Calculated properties

gaseous Sn(O2CH), name: (formato)tin | PBE0-D3(BJ)//ωB97X-D3(BJ) (remark: not checked against measurements) | ionisation energy (vertical): 7.02 eV | IP_ad: 6.94 eV | vertical EA: 0.55 eV | AEA (anion rearranges): 1.02 eV | VDE of the rearranged anion: 1.56 eV
gaseous SiH2(OEt), name: ethoxodihydridosilicon | CCSD(T)//ωB97X-D3(BJ) (remark: not checked against measurements) | ionisation energy (vertical): 7.92 eV | IP_ad: 6.87 eV | vertical EA: 0.58 eV | EA_adiab: 1.33 eV | anion vertical electron detachment energy (VEDE): 2.01 eV
gaseous PCl2(OEt), name: dichloro(ethoxy)phosphine | PBE0-D3(BJ)//ωB97X-D3(BJ) (remark: not checked against measurements) | ionisation energy (vertical): 9.92 eV | IP_ad: 9.03 eV | EA_adiab: 0.89 eV | anion vertical electron detachment energy (VEDE): 3.13 eV
gaseous Ni(CO)2(SMe2), name: dicarbonyl(dimethyl sulfide)nickel | PBE0-D3(BJ)//ωB97X-D3(BJ) (remark: not checked against measurements; the double hybrid and the other functionals disagree) | ionisation energy (vertical): 7.27 eV | IP_ad: 6.73 eV
gaseous InMe2(OSiMe3), name: dimethyl(trimethylsiloxo)indium | B2GP-PLYP-D3(BJ)//ωB97X-D3(BJ) (remark: not checked against measurements) | ionisation energy (vertical): 9.36 eV | IP_ad: 8.45 eV | EA_adiab: 0.66 eV | anion vertical electron detachment energy (VEDE): 1.59 eV
gaseous AlOCl, name: chlorooxoaluminium | ωB97M-V//ωB97X-D3(BJ) (remark: not checked against measurements) | ionisation energy (vertical): 10.12 eV | IP_ad: 9.85 eV | vertical EA: 0.93 eV | EA_adiab: 1.62 eV | anion vertical electron detachment energy (VEDE): 2.47 eV
gaseous SnF2I, name: difluoroiodotin | PBE0-D3(BJ)//ωB97X-D3(BJ) (remark: not checked against measurements) | ionisation energy (vertical): 9.70 eV | IP_ad: 8.97 eV | EA_adiab: 3.91 eV
gaseous ScMe2, name: dimethylscandium | r2SCAN-D4//ωB97X-D3(BJ) (remark: not checked against measurements) | ionisation energy (vertical): 6.10 eV | IP_ad: 5.97 eV | vertical EA: 0.68 eV | EA_adiab: 0.73 eV | anion vertical electron detachment energy (VEDE): 0.74 eV
gaseous BMe2(CH2tBu), name: dimethyl(neopentyl)borane | ωB97M-V//ωB97X-D3(BJ) | ionisation energy (vertical): 10.04 eV | IP_ad: 9.07 eV
gaseous CHBrI2, name: bromodiiodomethane | B2GP-PLYP-D3(BJ)//ωB97X-D3(BJ) | ionisation energy (vertical): 9.20 eV
gaseous Si(NH2)(NMe2)2, name: amidobis(dimethylamido)silicon | B2GP-PLYP-D3(BJ)//ωB97X-D3(BJ) (remark: not checked against measurements) | ionisation energy (vertical): 6.13 eV | IP_ad: 4.92 eV | vertical EA: 0.03 eV | EA_adiab: 0.88 eV | anion vertical electron detachment energy (VEDE): 1.62 eV
gaseous AlCl3(py), name: trichloro(pyridine)aluminium | B2GP-PLYP-D3(BJ)//ωB97X-D3(BJ) (remark: not checked against measurements) | ionisation energy (vertical): 10.56 eV | IP_ad: 9.76 eV | vertical EA: 0.77 eV | EA_adiab: 1.26 eV | anion vertical electron detachment energy (VEDE): 1.55 eV
gaseous SnO(OH), name: hydroxooxotin | r2SCAN-D4//ωB97X-D3(BJ) (remark: not checked against measurements) | ionisation energy (vertical): 10.04 eV | adiabatic ionization energy (rearranged cation): 8.91 eV | vertical EA: 2.43 eV | EA_adiab: 2.71 eV | anion vertical electron detachment energy (VEDE): 2.86 eV
gaseous TeI2, name: tellurium diiodide | B2GP-PLYP-D3(BJ)//ωB97X-D3(BJ) (remark: not checked against measurements) | ionisation energy (vertical): 8.06 eV | IP_ad: 8.12 eV | EA_adiab: 2.63 eV
gaseous Ge(SiCl3)Cl3, name: trichloro(trichlorosilyl)germane | ωB97M-V//ωB97X-D3(BJ) | ionisation energy (vertical): 10.70 eV
gaseous Mo(Me-amd), name: (N,N'-dimethylacetamidinato)molybdenum | r2SCAN-D4//ωB97X-D3(BJ) (remark: not checked against measurements) | ionisation energy (vertical): 5.77 eV | IP_ad: 5.27 eV | vertical EA: 0.14 eV
gaseous AlCl(NH3), name: amminechloroaluminium | CCSD(T)//ωB97X-D3(BJ) (remark: not checked against measurements) | ionisation energy (vertical): 7.75 eV | IP_ad: 7.27 eV
gaseous SH(NEtMe), name: (ethylmethylamido)hydridosulfur | r2SCAN-D4//ωB97X-D3(BJ) (remark: not checked against measurements) | ionisation energy (vertical): 8.76 eV | IP_ad: 7.45 eV | electron affinity (adiabatic, anion in loosely held pieces): 0.45 eV | vertical photodetachment energy of the anion (loosely associated fragments): 2.56 eV
gaseous TiClI, name: chloroiodotitanium | CCSD(T)//ωB97X-D3(BJ) | ionisation energy (vertical): 8.23 eV
gaseous SiH3(OMe), name: methoxysilane | PBE0-D3(BJ)//ωB97X-D3(BJ) (remark: not checked against measurements) | ionisation energy (vertical): 10.42 eV | IP_ad: 9.92 eV
gaseous As(vinyl)2, name: divinylarsenic | CCSD(T)//ωB97X-D3(BJ) (remark: not checked against measurements) | ionisation energy (vertical): 7.46 eV | IP_ad: 7.43 eV | vertical EA: 1.18 eV | EA_adiab: 1.33 eV | anion vertical electron detachment energy (VEDE): 1.32 eV
gaseous HfF3(NH2), name: amidotrifluorohafnium | PBE0-D3(BJ)//ωB97X-D3(BJ) (remark: not checked against measurements) | ionisation energy (vertical): 10.49 eV | IP_ad: 9.87 eV | EA_adiab: 0.06 eV | anion vertical electron detachment energy (VEDE): 1.71 eV
gaseous Ru(NH3), name: ammineruthenium | B2GP-PLYP-D3(BJ)//ωB97X-D3(BJ) (remark: not checked against measurements; a ground state's spin is unsure) | ionisation energy (vertical): 5.71 eV | IP_ad: 5.59 eV | electron affinity (adiabatic, anion in loosely held pieces): 0.68 eV
gaseous Se(CF3)Cl, name: chloro(trifluoromethyl)selenium | CCSD(T)//ωB97X-D3(BJ) (remark: not checked against measurements) | ionisation energy (vertical): 9.91 eV | IP_ad: 9.70 eV | vertical EA: 0.60 eV | EA_adiab: 2.02 eV | anion vertical electron detachment energy (VEDE): 3.28 eV
gaseous BH2(PH3), name: dihydrido(phosphine)boron | ωB97M-V//ωB97X-D3(BJ) (remark: not checked against measurements) | ionisation energy (vertical): 6.87 eV | IP_ad: 6.63 eV | AEA (anion rearranges): 2.96 eV | VDE of the rearranged anion: 3.34 eV
gaseous SiOI2, name: diiodooxosilicon | ωB97M-V//ωB97X-D3(BJ) | ionisation energy (vertical): 10.23 eV | IP_ad: 9.88 eV
gaseous SrCl, name: strontium monochloride | r2SCAN-D4//ωB97X-D3(BJ) (remark: not checked against measurements) | ionisation energy (vertical): 5.54 eV | IP_ad: 5.49 eV | vertical EA: 0.94 eV | EA_adiab: 0.99 eV | anion vertical electron detachment energy (VEDE): 1.01 eV
gaseous InMe(SiH3), name: methyl(silyl)indium | PBE0-D3(BJ)//ωB97X-D3(BJ) (remark: not checked against measurements) | ionisation energy (vertical): 6.82 eV | IP_ad: 5.91 eV | vertical EA: 0.96 eV | EA_adiab: 1.56 eV | anion vertical electron detachment energy (VEDE): 1.89 eV
gaseous Ir(allyl), name: (allyl)iridium | CCSD(T)//ωB97X-D3(BJ) (remark: not checked against measurements) | ionisation energy (vertical): 7.17 eV | IP_ad: 7.12 eV | vertical EA: 0.73 eV | EA_adiab: 0.80 eV | anion vertical electron detachment energy (VEDE): 0.78 eV
gaseous HfF4(py), name: tetrafluoro(pyridine)hafnium | ωB97M-V//ωB97X-D3(BJ) (remark: not checked against measurements) | ionisation energy (vertical): 10.63 eV | first adiabatic ionization energy (cation fragmented but still loosely held together): 10.03 eV | vertical EA: 0.39 eV | EA_adiab: 1.04 eV | anion vertical electron detachment energy (VEDE): 1.67 eV
gaseous SiMe2(NHSiMe3), name: dimethyl(trimethylsilylamido)silicon | ωB97M-V//ωB97X-D3(BJ) (remark: not checked against measurements) | ionisation energy (vertical): 6.48 eV | IP_ad: 5.29 eV | vertical EA: 0.23 eV | EA_adiab: 1.09 eV | anion vertical electron detachment energy (VEDE): 1.82 eV
gaseous CHBrI, name: bromoiodomethyl radical | r2SCAN-D4//ωB97X-D3(BJ) (remark: not checked against measurements) | ionisation energy (vertical): 8.04 eV | vertical EA: 0.56 eV | EA_adiab: 1.68 eV | anion vertical electron detachment energy (VEDE): 2.52 eV